{"formula": "CF₂(ads) → CF(ads) + F(ads) on the Ru(0001) surface", "xc": "harmonic transition-state theory on rev-vdW-DF2", "remark": "this method missed its lab check on barriers", "base-10 logarithm of the forward reaction rate constant in s⁻¹ at 200 °C": 12.0, "base-10 logarithm of the forward reaction rate constant in s⁻¹ at 300 °C": 12.1, "base-10 logarithm of the forward reaction rate constant in s⁻¹ at 400 °C": 12.2, "log10(k_rev/s⁻¹) at 300 °C, per site at unit coverages": 0.4}
{"formula": "Mo(c-CCHCHCHCH)* → Mo* + c-CCHCHCHCH* on Mo(110)", "xc": "harmonic transition-state theory on rev-vdW-DF2", "remark": "this method missed its lab check on barriers; the saddle has no imaginary mode on a rigid slab", "base-10 logarithm of the forward reaction rate constant in s⁻¹ at 200 °C": 10.1, "base-10 logarithm of the forward reaction rate constant in s⁻¹ at 300 °C": 10.5, "base-10 logarithm of the forward reaction rate constant in s⁻¹ at 400 °C": 10.7, "log10(k_rev/s⁻¹) at 300 °C, per site at unit coverages": 10.3}